Task: estimate the r2SCAN+rVV10 result for Np2PuRb3Se6 [C2/m].
Answer: E_f -1.8 eV/atom

Q: What does r2SCAN give for Ca5CdO6 [C2/m]?
A: The E_f is -2.9 eV/atom.